DFT results

orthorhombic TiSi (Cmmm), (010) slab, t$_{film}$ = 4.1 Å | DFT-PBE (remark: doubtful: it includes the strain energy of another functional's geometry) | surface energy γ 1.03 J/m2
hexagonal MnSb (P6$_{3}$/mmc), (11$\bar{2}$0) slab, t$_{film}$ = 8.0 Å | rev-vdW-DF2 (remark: doubtful: it includes the strain energy of another functional's geometry) | surface energy γ 1.17 J/m2
orthorhombic AgCuAl$_{2}$ (Pmmm), (110) slab, t$_{film}$ = 10.2 Å | DFT (LDA) (remark: doubtful: it includes the strain energy of another functional's geometry) | surface energy γ 1.32 J/m2
(11-20) Zn2AsBr surface (No. 160), d_slab = 8.1 Å | PBE+D3 (remark: doubtful: it includes the strain energy of another functional's geometry) | surface energy γ 0.35 J/m2
zircon-type ZrSiO$_{4}$, (110) slab, t$_{film}$ = 4.7 Å | MACE-MPA-0+D3(BJ) (machine-learned potential) | surface energy γ 1.46 J/m2
MgLaHg2 (Fm-3m), (110) surface, 7.9 Å film | PET-MAD-S 1.6 (machine-learned potential) | surface energy γ 0.76 J/m2
rhombohedral PbSiC$_{2}$ (R3m), (11$\bar{2}$0) slab, t$_{film}$ = 6.8 Å | DFT-PBEsol | surface energy γ 0.52 J/m2
Cs2NaBr3 (P-3m1), (11-20) surface, 7.1 Å film | PET-OMat-S (machine-learned potential) | surface energy γ 0.13 J/m2